Simulation summary

Compound, Case, Functional, Remark, "d_In-O (new bond, final state) [Å]"
bixbyite In2O3(111) ALD starting surface with 3.4 bridging hydroxyls (OH) per nm², "reaction OH* + AcOH → OAc* + H2O (surface group's replacement), 1.78 nm² cell", r2SCAN+rVV10, the product isn't quite the equation's, 2.21